First-principles data

| Compound | Symmetry | Case | Method | Remark | Result | experiment |
|---|---|---|---|---|---|---|
| Be4GeSiSe4 | R3m, rhombohedral | - | r²SCAN | - | net moment 0.00 μB/atom | - |
| Cu2ZnSiSe4 | I-42m | - | r²SCAN | - | density 5.27 g/cm³; energy above competing phases 6 meV/atom; cohesive energy 3.49 eV/atom | Cu2ZnSiSe4 (wurtz-stannite, Pmn21): density = 5.242 g/cm³ (300 K, X-ray) |
| Hf2Zr2Os2PdPtSb4 | C2 | (021) surface | r²SCAN | may be polar | surface energy 1.69 J/m2 | - |
| Sn5PoTe4 | I4/m, tetragonal | - | HSE06 | - | theoretical least direct gap 0.08 eV | - |
| ZnGa2GeN4 | I-42m, tetragonal | temperature: 300 | r²SCAN | - | lattice thermal conductivity along c at 300 K by the Boltzmann equation in r2SCAN 88.66 W/(m K); rise in the lattice thermal conductivity in r2SCAN at 300 K with one isotope of each element 10.9 % | - |
| aluminum vanadate | Cmcm, orthorhombic | temperature: 300 | Boltzmann equation in r2SCAN+U | - | mean lattice thermal conductivity at 300 K by the Boltzmann equation in r2SCAN+U 22.34 W/(m K); lattice thermal conductivity in r2SCAN+U at 300 K in the worst direction 19.8 W/(m K); ratio of the lattice thermal conductivity in r2SCAN+U at 300 K in the best direction to that in the worst 1.3; mean width of the phonons, as a share of their frequency, in r2SCAN+U at 300 K 0.9 %; share of the lattice thermal conductivity that is tunnelling between modes at 300 K by the Boltzmann equation in r2SCAN+U 1.65 % | - |
| AgAl(AsO4)F | Pnna, orthorhombic | - | r2SCAN+rVV10 | - | energy of formation -2.03 eV/atom | - |
| InV7O18 | P1 | - | r2SCAN+U | - | energy of formation -2.29 eV/atom | - |